{"formula": "low-density non-crystalline InGaZnO₄ (mass density 5.24 g/cm³)", "case": "Ga atom (bonded to 4 O; 3.35 Å from the defect) at interstitial H (charge +1; as a hydroxyl; nearest metals In at 2.4 Å, In at 2.6 Å, Ga at 2.9 Å, Ga at 3.0 Å and Zn at 3.2 Å)", "xc": "r2SCAN", "remark": "not checked against measurements; a learned potential made the glass; without the cell's charged background, about 0.2 eV higher per unit of positive charge; with the core hole its sign may differ", "initial-state ΔBE(Ga 1s) vs. the Ga mean in the defect-free film [eV]": -0.48, "initial-state Ga 1s core-level shift (CLS) from the same atom's binding energy in the pristine structure [eV]": 0.15}